DFT results

We ran DFT (r2SCAN) on PtPd<sub>2</sub>Zn (Pmmm, #47) (keeping the PtPd<sub>2</sub>Al lattice) and found that its mean nearest-neighbor separation is 2.700 Å and its ⟨d<sub>NN</sub>⟩ (Zn site, 12-fold coordination) is 2.747 Å.